First-principles data

- monoclinic LaCoAl [C2/m], (40-1) facet, no spin: DFT (PBEsol) surface energy 1.19 J/m2
- α-LaS2, (111) facet: r²SCAN+rVV10 surface energy 0.76 J/m2
- trigonal Ho2ScHfRe6Os2 [P3m1], (10-11) facet: DFT (PBEsol) surface energy 2.74 J/m2
- hexagonal FeGa [P6/mmm], (0001) facet: r2SCAN meta-GGA surface energy 1.79 J/m2
- scheelite-type CaMoO4, (101) facet: r²SCAN+rVV10 surface energy 0.85 J/m2
- NbMo2Au2 [I4/mmm], (110) surface: r²SCAN+rVV10 surface energy 2.05 J/m2
- rhombohedral LaLuO3 [R-3], (02-21) facet: r2SCAN meta-GGA surface energy 0.88 J/m2
- orthorhombic RuNb38O39 [Pmmm], (001) facet: r2SCAN meta-GGA surface energy 1.45 J/m2